DFT results

We ran rev-vdW-DF2 on H2O2* → OOH* + H* on Rh(111) precovered with 6.0 Cl/nm² (cell cross-section 1.01 nm^2) (remark: this method missed its lab check on clean surfaces' barriers; the clean surface's value is doubtful) and found that its difference in gas-referenced transition-state energy between the covered and clean surfaces (covered − clean) is 0.26 eV.

We ran r²SCAN+rVV10//rev-vdW-DF2 on the formation of SiHI2* and H* from SiH2I2* on the Co/Si-terminated CoSi(100) slab with PF3 preadsorbed at a surface density of 4.3 nm⁻² (cell cross-section 1.17 nm^2) (remark: the same calculation in rev-vdW-DF2 missed its lab check on clean surfaces' barriers; the slab's lower magnetic state isn't used; it binds differently on the clean surface; the clean surface's value is doubtful) and found that its difference in gas-referenced transition-state energy between the covered and clean surfaces (covered − clean) is 1.09 eV.